First-principles data

cobalt monogermanide (CoGe) [Pnma], (001) surface, 6.0 Å film
functional: HISS
remark: doubtful
work function: 4.58 eV

HfZrN2 [P63/mmc], (11-20) surface, 4.8 Å film
functional: DFT-HSE06
work function: 3.28 eV

MoCoGa [I4mm], (100) surface, 11.0 Å film
functional: DFT-r2SCAN
work function: 3.84 eV

NiGe4 [P4/nbm], (001) surface, 10.4 Å film
functional: N12
work function: 4.13 eV